DFT results

monoclinic K$_{5}$Y$_{2}$Si$_{4}$O$_{13}$F (space group P2$_{1}$/m, No. 11), Zr$_{\mathrm{Y}}$ defect, at (0.83, 0.25, 0.61) on a 2e lattice site
functional: HSE06
remark: further charges may be stable
(0/+1) level relative to the valence band maximum: 5.38 eV
(0/+1) level's depth below the conduction band minimum: 0.79 eV